DFT results

[LDA] fluorite-type PtGa2 [Fm-3m]: density of states within about 0.2 eV of the Fermi level = 0.373 states/eV per atom, mean Fermi velocity = 10.71 10⁵ m/s